With PBE, we obtain for Yb4S3O (space group Pm-3m) a heat of formation of -2.15 eV/atom.